| crystal | space group | case | method | average DOS within approximately ±0.4 eV of the Fermi level [states/eV per atom] |
|---|---|---|---|---|
| CaZnIn | P31m | point defect Ag(Zn), 1 in 9 | r2SCAN meta-GGA | 0.557 |